Within harmonic transition-state theory on optB88-vdW//rev-vdW-DF2, the conversion of adsorbed CH<sub>2</sub>CHCHCH<sub>2</sub>O and adsorbed oxygen into adsorbed CH<sub>2</sub>CHCCH<sub>2</sub>O and adsorbed OH on Ru(10-15) (remark: the same calculation in rev-vdW-DF2 missed its lab check on barriers) is found to have a log10(k<sub>f</sub>/s⁻¹) at 200 °C, per site at unit coverages of -6.9, a log10(k<sub>f</sub>/s⁻¹) at 300 °C, per site at unit coverages of -3.4, a log10(k<sub>f</sub>/s⁻¹) at 400 °C, per site at unit coverages of -1.0 and a log10 of the site-normalized backward rate constant in s⁻¹ at unit coverages, 300 °C of 0.5.
dissociation of adsorbed BH into B* and H* on Mo(110) at a B precoverage of 23.2 nm⁻² (1.12 nm² surface supercell) was studied in harmonic transition-state theory on RPBE//rev-vdW-DF2, where its log10 of the forward rate constant in s⁻¹ at 200 °C equals 12.1, its log10 of the forward rate constant in s⁻¹ at 300 °C equals 12.2, its log10 of the forward rate constant in s⁻¹ at 400 °C equals 12.3 and its log10 of the site-normalized backward rate constant in s⁻¹ at unit coverages, 300 °C equals 8.7.